crystal, symmetry, functional, result
Ta3Ru4Ge, "Pmmm, #47", r²SCAN, germanium 4p occupation number per atom 2.8; occupied Ge 4p band centre relative to EF -4.83 eV
Sm(NH2SO3)3·2H2O, "P-1, #2", r2SCAN+rVV10, bulk-to-shear modulus ratio 1.72; longitudinal elastic wave velocity (vl) 4.36 km s⁻¹; transverse sound velocity 2.50 km s⁻¹; mean acoustic wave velocity 2.77 km s⁻¹; ΘD 385 K; amorphous limit of the lattice thermal conductivity 1.1 W/(m K)